{"formula": "La2NiCdSb4", "sg": "P-4m2", "xc": "DFT-PBEsol", "remark": "doubtful", "near-Fermi-level density of states (DOS, window half-width ≈ 0.2 eV) [states/eV per atom]": 0.331}
{"formula": "Cd5S3Se2", "sg": "R3m", "xc": "Stillinger-Weber (force field)", "atomic volume [Å³/atom]": 25.9}
{"formula": "HfZr2GeO8", "sg": "Amm2", "xc": "DFT-PBEsol", "atomic volume [Å³/atom]": 10.8}
{"formula": "Hf2ZrSiO8", "sg": "Cmmm", "xc": "DFT-PBEsol", "atomic volume [Å³/atom]": 11.2}
{"formula": "ScIn4AlN6", "sg": "Cm", "case": "-1% uniaxial strain along [100]", "xc": "DFT-PBE", "atomic volume [Å³/atom]": 14.8}
{"formula": "rorisite (CaFCl)", "case": "biaxial ε∥ = +1.2%, (100) plane", "xc": "DFT-r2SCAN", "energy difference ΔE with respect to the unstrained lattice [meV per atom]": 1.213, "mean in-plane stress σ∥ (positive = tensile) [GPa]": 1.157}
{"formula": "Cd3SeTe2", "sg": "P3m1", "case": "uniaxial [0001] strain of +1%", "xc": "DFT-r2SCAN", "energy difference ΔE with respect to the unstrained lattice [meV per atom]": 0.548, "uniaxial tensile stress (negative in compression) [GPa]": 0.586}
{"formula": "CdHgTe2", "sg": "R3m", "xc": "DFT-PBEsol", "atomic volume [Å³/atom]": 34.4}
{"formula": "Ti3SiSe8", "sg": "C2/m", "case": "-0.8% biaxial strain in the (100) plane", "xc": "GFN1-xTB (tight binding)", "near-Fermi-level density of states (DOS, window half-width ≈ 0.4 eV) [states/eV per atom]": 1.124, "energy difference ΔE with respect to the unstrained lattice [meV per atom]": 0.653, "mean in-plane stress σ∥ (positive = tensile) [GPa]": -1.264}
{"formula": "TiVGeSi3", "sg": "C2", "case": "uniaxial [001] strain of -0.8%", "xc": "PET-MAD-S 1.6 (machine-learned potential)", "atomic volume [Å³/atom]": 13.5}
{"formula": "HfSiC2", "sg": "P3m1", "xc": "DFT-PBE", "remark": "doubtful", "mean clamped-ion dielectric constant": 11.30, "long-wavelength index of refraction (isotropic average)": 3.362}
{"formula": "WMoCuAl5", "sg": "P4/mmm", "xc": "DFT-PBEsol", "remark": "doubtful", "near-Fermi-level density of states (DOS, window half-width ≈ 0.2 eV) [states/eV per atom]": 0.130}
{"formula": "TaTiW5Mo", "sg": "R3m", "xc": "PET-OMat-S (machine-learned potential)", "atomic volume [Å³/atom]": 16.3}
{"formula": "Sr4ZrTi3O12", "sg": "Pmmm", "case": "biaxial ε∥ = -0.5%, (010) plane", "xc": "DFT-r2SCAN", "conduction-band effective mass [mₑ]": 0.68}
{"formula": "SnSi2O6", "sg": "C2", "case": "uniaxial [100] strain of -1%", "xc": "MACE-MPA-0+D3(BJ) (machine-learned potential)", "energy difference ΔE with respect to the unstrained lattice [meV per atom]": 0.224, "uniaxial tensile stress (negative in compression) [GPa]": -0.506}
{"formula": "Hf4SnGeSi2O16", "sg": "P-4m2", "case": "uniaxial [001] strain of +1.6%", "xc": "DFT-PBE", "theoretical E_gap [eV]": 3.65}
{"formula": "AuCuBr2", "sg": "R3m", "case": "at 1.5 GPa", "xc": "DFT-PBE", "lattice constant a [angstrom]": 4.002, "c [angstrom]": 21.96, "crystallographic density Dx [g/cm^3]": 6.874, "average nearest-neighbor distance ⟨dNN⟩ [angstrom]": 2.437, "d_avg (Br site to first-shell neighbours) [angstrom]": 2.470}
{"formula": "TaNb5N6", "sg": "Pmm2", "case": "uniaxial [100] strain of +2%", "xc": "DFT-PBE", "energy difference ΔE with respect to the unstrained lattice [meV per atom]": 5.768, "uniaxial tensile stress (negative in compression) [GPa]": 8.915}
{"formula": "AuHg3", "sg": "Pm-3n", "xc": "DFT-r2SCAN", "crystallographic density Dx [g/cm^3]": 14.99, "average nearest-neighbor distance ⟨dNN⟩ [angstrom]": 2.890, "lattice constant a [angstrom]": 5.615, "mean bond length between the Hg site and its 14 nearest neighbours [angstrom]": 3.263}
{"formula": "VMoS5", "sg": "I4mm", "xc": "DFT-PBEsol", "near-Fermi-level density of states (DOS, window half-width ≈ 0.2 eV) [states/eV per atom]": 0.634}
{"formula": "Cu3Au-type PtNi3", "xc": "WC", "magnetic moment [μ_B/atom]": 0.60, "expt.": "saturation moment per atom 0.38 μB (Cu3Au type (L1_2), ordered, annealed, ordered; extrapolated to 0 K)"}
{"formula": "InSc5GaN7", "sg": "Cm", "xc": "DFT (LDA)", "remark": "doubtful: it includes the strain energy of another functional's geometry", "E_form [eV atom⁻¹]": -1.73}
{"formula": "beta-PbO2", "sg": "P42/mnm", "case": "uniaxial [001] strain of -2%", "xc": "DFT-PBE", "energy difference ΔE with respect to the unstrained lattice [meV per atom]": 3.067, "uniaxial tensile stress (negative in compression) [GPa]": -3.223}
{"formula": "NaSbSSe", "sg": "R3m", "xc": "PET-OMAD-S+D3(BJ) (machine-learned potential)", "atomic volume [Å³/atom]": 22.6}
{"formula": "Ta2MoCN2", "sg": "Amm2", "xc": "PET-OMat-S (machine-learned potential)", "E_form [eV atom⁻¹]": -0.74}
{"formula": "Ba2TiSnO6", "sg": "Amm2", "xc": "SevenNet-l3i5+D3(BJ) (machine-learned potential)", "atomic volume [Å³/atom]": 13.8}
{"formula": "6H-SiC", "sg": "P63mc", "xc": "PBE+D3", "E_form [eV atom⁻¹]": -0.30, "expt.": "formation enthalpy -65.2 kJ/mol, or -0.338 eV/atom (6H, 298 K)"}
{"formula": "ReCoGe2", "sg": "P21", "xc": "DFT-PBE", "remark": "doubtful: it includes the strain energy of another functional's geometry", "E_form [eV atom⁻¹]": 0.01}
{"formula": "Ba2CdHgSe4", "sg": "Pmn21", "xc": "MACE-MPA-0 (machine-learned potential)", "isotropic shear modulus μ (Hill approximation) [GPa]": 15.06, "aggregate Young's modulus Y (VRH) [GPa]": 39.02, "VRH Poisson's ratio": 0.295, "longitudinal sound velocity vl (polycrystalline) [km/s]": 2.964, "aggregate shear-wave velocity VS [km/s]": 1.598, "Debye temperature (elastic) [K]": 167.7}
{"formula": "PtCu2NiSi4", "sg": "Pm", "xc": "PET-OMat-S (machine-learned potential)", "bulk modulus K [GPa]": 133}
{"formula": "ZnGeN2", "sg": "P-6m2", "xc": "DFT-PBE", "crystallographic density Dx [g/cm^3]": 5.990, "average nearest-neighbor distance ⟨dNN⟩ [angstrom]": 1.997, "lattice constant a [angstrom]": 3.458, "c [angstrom]": 4.444, "mean bond length between the Ge site and its 5 nearest neighbours [angstrom]": 2.087}
{"formula": "Zr4Pb4C5Ge3", "sg": "P3m1", "xc": "DFT (LDA)", "near-Fermi-level density of states (DOS, window half-width ≈ 0.4 eV) [states/eV per atom]": 0.458}